When NbSiP (space group P4/nmm) is calculated with GGA-PBE, the shear modulus of elasticity is 93 GPa and the Young's modulus E is 235 GPa.

We ran r²SCAN on BaLu3ZrN5 (space group P21/m) and found that its shear modulus of elasticity is 105 GPa and its Young's modulus E is 258 GPa.

When hexagonal lanthanum iridium boride LaIr3B2 (space group P6/mmm) is calculated with GGA-PBE, the shear modulus of elasticity is 111.7 GPa and the Young's modulus E is 289 GPa.

We ran r²SCAN on tetragonal uranium vanadium nitride U2VN4 (space group I4/mmm) and found that its shear modulus of elasticity is 116 GPa and its Young's modulus E is 288 GPa.

We ran r²SCAN on triclinic calcium tungsten molybdenum oxide CaWMoO7 (space group P1) and found that its shear modulus of elasticity is 43 GPa and its Young's modulus E is 106 GPa.

When rhombohedral intermetallic Re2RuRh2 (space group R3m) is calculated with r²SCAN, the shear modulus of elasticity is 174 GPa and the Young's modulus E is 444 GPa.

We ran GGA-PBE on hexagonal Ti3B5C (space group P-62m) and found that its shear modulus of elasticity is 234 GPa and its Young's modulus E is 540 GPa.

We ran r²SCAN on hexagonal uranium rhenium boride UReB3 (space group P6_3/mmc) and found that its shear modulus of elasticity is 196 GPa and its Young's modulus E is 468 GPa.